Calculated properties

At the HSE06 level, a neutral S vacancy in wurtz-stannite Cu2HgSiS4 shows a total magnetic moment change ΔM upon vacancy formation of 0.00 μ_B. According to r2SCAN, SrMgO2 (Pnma, orthorhombic) has an incompressibility of 111 GPa. According to HSE06, InGeS3 (P-31m) has a theoretical band-gap energy of 1.9 eV. At the r²SCAN+rVV10 level, SnGe4Te4Se (R3m, rhombohedral) shows a formation energy from the elements of -0.1 eV/atom. According to HSE06, BaIn2Te2S2 (Cccm, orthorhombic) has a theoretical minimum direct band gap of 2.73 eV and a theoretical energy gap including spin-orbit interaction of 2.40 eV. At the r2SCAN level, the (001) surface of MgHf (P4/nmm) shows a r2SCAN E_ads(H2O, molecular) of -0.59 eV. According to r2SCAN, the (001) SrCoSi surface (P4/nmm, tetragonal) has a r2SCAN E_ads(NH3, molecular) of -0.58 eV. At the vdW-DF3-opt2 level, Bi2GeS4 (R-3m, rhombohedral) shows a theoretical density of 6.06 g/cc and an energy above the convex hull of competing phases of 34 meV/atom. At the r2SCAN level, Cr2VO6 (P42/mnm, tetragonal) shows a formation energy from the elements of -2.4 eV/atom. According to r2SCAN, LaYAu3 (P4/nmm, tetragonal) has a volume of 23 Å3/atom. At the r²SCAN+rVV10 level, Ag2CdGeS4 (I-4, tetragonal) shows an incompressibility of 61 GPa. According to r²SCAN+rVV10, MgSb4Se7 (P-3m1, trigonal) has an incompressibility of 38 GPa. At the HSE06, as a correction to r²SCAN level, the (010) m-lanthanum orthoniobate surface shows an E_vac − EC (HSE06) of 2.54 eV and a HSE06 ionisation potential (IP) of 7.87 eV. At the r2SCAN level, an O interstitial defect in rock salt chromium mononitride (Fm-3m, cubic) shows an E_bind (single O interstitial) of -1.73 eV, a change in cell volume induced by one extra oxygen atom of 10.8 Å3 and a net cell magnetic moment change ΔM for one added O atom of 0.00 μ_B. According to r2SCAN, Ni4GaGe3 (Cm, monoclinic) has an average energy of a set of vacancies of 0.91 eV. According to RPBE, the (110) AlV4Te8 surface (F-43m, cubic) has an energy of hydrogen adsorption with the revised Perdew–Burke–Ernzerhof (RPBE) functional of 0.15 eV, an energy of chlorine adsorption with the revised Perdew–Burke–Ernzerhof (RPBE) functional of -0.84 eV and a RPBE adsorption energy of H relative to that of Cl of 0.99 eV.